According to DFT-HSE06, the Ti$_{4}$WGe$_{3}$(101) surface (#140) (4.5-Å-thick slab) (remark: doubtful: it includes the strain energy of another functional's geometry) has a specific surface energy of 2.00 J/m2.

According to DFT-PBEsol, a $\mathrm{Ge_{Al}}$ center (site 2 of 2) in Ti$_{12}$NiAl$_{3}$ (#123) (on 1 of 6 sublattice sites) has an electronic density of states near the Fermi level (within about 0.4 eV) of 1.221 states/eV per atom.

According to DFT-PBEsol, a neutral Rh interstitial in La3Rh2Pt7 (C2/m) (36-atom cell) has an electronic density of states near the Fermi level (within about 0.4 eV) of 0.674 states/eV per atom.

According to DFT-r2SCAN, ordered RhPSe$_{0.25}$S$_{0.75}$ (#146) has a strong optical absorption onset E$_{onset}$ at 10 μm⁻¹ of 1.993 eV, a reflectance at 589 nm of 51.26 %, a n(589 nm) of 5.845, an extinction coefficient at 589 nm of 1.057, a n(193 nm) of 1.663 and an extinction coefficient at 193 nm of 2.209.

According to HSEsol, BaV$_{2}$O$_{6}$ (#14) has a calculated electronic band gap of 3.57 eV.

According to DFT-r2SCAN, P substituting for In in wolframite-type InVO4 (P2/c) (1 in 4) (remark: doubtful) has a largest local spin magnetic moment μ$_{spin}$ of 1.513 μ_B.

At the DFT-HSE06 level, a $\mathrm{Mg_{In}}$ center (site 2 of 4) in In$_{4}$Ga$_{3}$P$_{3}$Sb$_{4}$ (#1) (on 1 of 8 sublattice sites) (remark: doubtful: it includes the strain energy of another functional's geometry) shows a ΔE$_{sub}$ of 0.32 eV.

At the DFT-PBEsol level, CdZn2HgSe4 (I-4) shows a density ρ of 6.239 g/cc, an average nearest-neighbor distance ⟨d$_{NN}$⟩ of 2.495 Å, a unit cell dimension a of 5.895 Å, a c lattice constant of 11.64 Å, an avg. distance from Hg to its 4 NNs of 2.656 Å and an avg. distance from Zn to its 4 NNs of 2.446 Å.

According to DFT-HSE06, the Sn$_{2}$HgBi$_{2}$(100) surface (#2) (13.2-Å-thick slab) (remark: doubtful: it includes the strain energy of another functional's geometry) has a specific surface energy of 0.34 J/m2.

According to DFT-HSE06, the MgBe$_{2}$P$_{2}$(11$\bar{2}$0) surface (#164) (5.4-Å-thick slab) has an average nearest-neighbor distance ⟨d$_{NN}$⟩ of 2.230 Å, a vertical distance between the film's topmost and bottommost nuclei of 3.852 Å and a shortest interatomic contact of 2.108 Å.

At the HSE06+D3(BJ) level, a free-standing 2D crystal of ThBrCl (#11) (1L) shows a calculated electronic band gap of 0.00 eV.

At the HISS+SOC level, the LuBiO$_{3}$(100) surface (#62) (6.1-Å-thick slab) shows an electron affinity χ of 2.71 eV.